Simulation summary

When a CaTiO₃-based perovskite alloy with 4 Na on the Ca sublattice and 4 Nb on the Ti sublattice per 8 formula units (single-domain crystal at 0 K modeled by one zero-stress SQS, strain held fixed, space group P1, pseudocubic lattice constants a ≤ b ≤ c) is calculated with r2SCAN+rVV10 with PBEsol's Born charges and ε∞ (remark: this method missed its lab check; the perovskite cell's tilts and polarity may come from its cation order; the cell is polar, so this may be a frozen ferroelectric's response; its force constants are noisier than usual; r2SCAN+rVV10 overestimates undoped CaTiO3's permittivity), the lowest principal static dielectric constant is 102, the intermediate principal value of the static permittivity tensor is 132 and the static dielectric constant ε_s (largest principal component) is 163.